{"compound": "pristine (100) surface of TiN", "system": "reaction C7H5O2* → C7H5O* + O* at a full inhibitor layer of benzoic acid (bound by PhCOOH → C7H5O2* + ½ H2; 5.6 per nm²), 1.78 nm² surface unit cell", "method": "transition-state theory on rev-vdW-DF2//r²SCAN+rVV10", "remark": "r2SCAN+rVV10 missed its lab check on layers' densities and losses; faster ways of decomposing weren't searched; the product can fall back, so it assumes a further step that takes 1 s; the products may lie far above their lowest places; with estimated vibrations", "common logarithm of the net per-site reaction rate in s⁻¹ at 150 °C, competition from other reactions ignored": -28.3, "common logarithm of the net per-site reaction rate in s⁻¹ at 250 °C, competition from other reactions ignored": -23.0, "common logarithm of the net per-site reaction rate in s⁻¹ at 350 °C, competition from other reactions ignored": -19.3, "common logarithm of the net per-site reaction rate in s⁻¹ at 450 °C, competition from other reactions ignored": -16.7}
{"compound": "clean Ru(0001)", "system": "RuO4 adsorbed on a full inhibitor layer of 1-octanethiol (bound by OctSH → C8H17S* + ½ H2; 5.7 per nm²), less one molecule per cell,, 1.57 nm² slab cell, gas phase at 10 Pa", "method": "transition-state theory on r²SCAN+rVV10", "remark": "not checked against measurements; the reference layer relaxed to a lower form; with estimated vibrations", "log₁₀ of the equilibrium fractional surface coverage of the undissociated molecule at 250 °C, reactions excluded": 0.0}